Calculated properties

We ran MACE-MPA-0 (machine-learned potential) on a neutral O monovacancy (site 2 of 2) in tetragonal ScGe$_2$TaO$_8$ in I$\bar{4}$ (24-atom supercell, referenced to the pure elements) and found that its formation energy is 3.75 eV.
We ran r2SCAN meta-GGA on a neutral Sb monovacancy in monoclinic K$_2$ScSbTe$_4$ in P2/m (32-atom supercell, referenced to the pure elements) and found that its formation energy is 2.73 eV.
We ran r2SCAN meta-GGA on a neutral Nb vacancy (site 1 of 3) in a sheet of Nb3WSe8 (36-atom cell, from the pure elements) and found that its formation energy is 5.35 eV.
We ran MACE-MPA-0 (machine-learned potential) on a neutral Sr-on-La antisite (site 2 of 4) in Sr3La4O9 in R3 (32-atom cell, from the pure elements) and found that its formation energy is 2.53 eV.